{"formula": "Cd2I3Te", "sg": "P21/c", "xc": "r2SCAN+D4", "mass density [g/cm³]": 5.22, "E_hull (compound itself excluded from the hull) [meV per atom]": 28}
{"formula": "CaAl2O4", "sg": "P21/m", "experiment": "CaAl2O4 (P21/c): size of the birefringence = 0.02 (single crystal, at 589 nm), refractive index = 1.643 (at 589 nm)", "xc": "r2SCAN, of the electrons alone, at long wavelengths", "birefringence magnitude": 0.020, "n": 1.756}